Simulation summary

With HSE06 hybrid DFT, we obtain for zirconium titanate (ZrTiO4) (C2/m) a magnetization M of 0.00 μB per atom.
With GGA-PBE, we obtain for CeRe4Al2 (Cmmm) a magnetization M of 0.00 μB per atom.
With r2SCAN meta-GGA, we obtain for Th5La2O13 (R-3m) a magnetization M of 0.00 μB per atom.
Calculations on Mn3Cu2Te4 (P-42m) with r2SCAN+rVV10 yield a magnetization M of 0.56 μB per atom.
With HSEsol, we obtain for ZnCu2S2 (P-3m1) a magnetization M of 0.00 μB per atom.
Calculations on NiBr2Cl2 (P-3m1) with r2SCAN+rVV10 (remark: the magnetic order is undecided) yield a magnetization M of 0.39 μB per atom.
Calculations on TlFe(SeO4)2 (P-3) with r2SCAN meta-GGA yield a magnetization M of 0.00 μB per atom.
With r2SCAN+rVV10, we obtain for ScBi2Te3Cl3 (R-3) a magnetization M of 0.00 μB per atom.
With GGA-PBE, we obtain for Cs2TeF6 (Fm-3m) a magnetization M of 0.00 μB per atom.
With r2SCAN meta-GGA, we obtain for MnTh (P21/m) a magnetization M of 0.00 μB per atom.
Calculations on AlKSiO4 (R-3m) with r2SCAN+rVV10 yield a magnetization M of 0.00 μB per atom.
Calculations on PdSrF4 (I4/mcm) with r2SCAN meta-GGA yield a magnetization M of 0.00 μB per atom.